DFT results

Within DFT (LDA), InGaSb2 (space group #25) (remark: without LO-TO splitting) is found to have a top zone-centre optical mode of 166 1/cm. In2BiSbS2 (space group #8) was studied in HSE06+D3(BJ), where its mixing energy relative to InSbS and InBiS in the C2/m structure equals 0.986 meV atom⁻¹. Ti2Ru3Al (space group #123) (+1.2% (001) biaxial strain) was studied in AM05, where its V/N equals 14 Å3/atom. Within AFQMC, HgTeSe2 (space group C2/m) is found to have a cohesive energy of the solid of 2.166 eV per atom. Within DFT-HSE06, Zn3InSnSe2 (space group R-3m) is found to have a formation energy of -0.1 eV per atom. Within HISS+SOC, Li2TlAsO4 (space group I-42m) is found to have a theoretical VBM–CBM gap of 4.3 eV. SrMg2PtPb (space group Fmm2) was studied in DFT-PBEsol, where its DOS within ~0.4 eV of E_F equals 0.570 states/eV per atom and its highest Γ-point phonon frequency of the simulation cell equals 279.9 1/cm. Within WC, cubic Laves phase TiCo2 (remark: without LO-TO splitting) is found to have a top zone-centre optical mode of 380 1/cm. C4Nb7Mo (space group #156) was studied in vdW-DF-cx (remark: doubtful: it includes the strain energy of another functional's geometry), where its mixing energy relative to CMo2 and CNb2 in the P-3m1 structure equals -9.824 meV atom⁻¹. Sn2Si3C4Ge (space group #160) (at a pressure of 1.5 GPa) was studied in DFT-HSE06, where its DOS within ~0.2 eV of E_F equals 0.083 states/eV per atom. Within DFT-r2SCAN, Sc3In2Al (space group #123) (remark: doubtful) is found to have a ħω_p,c of 3.265 eV. HfZnBi (space group #139) was studied in DFT-HSE06, where its lowest optical-branch frequency at the BZ center (negative for an imaginary mode) equals 62.16 1/cm. TiMoPd (space group #129) was studied in DFT-HSE06 (remark: without LO-TO splitting), where its top zone-centre optical mode equals 294 1/cm. Within DFT-PBEsol, LuTi2TaO8 (space group #119) is found to have a static relative permittivity of 21. Ga4TeSeS2 (space group #8) (-1% (100) biaxial strain) was studied in r2SCAN+D3(BJ), where its ΔE vs. the undeformed cell equals 1.889 meV atom⁻¹ and its average of the two in-plane principal stresses (tension taken as positive) equals -1.235 GPa. Within HSE12s, MnAlSi (space group #139) (using the MnGaSi cell parameters) is found to have a theoretical VBM–CBM gap of 0.0 eV.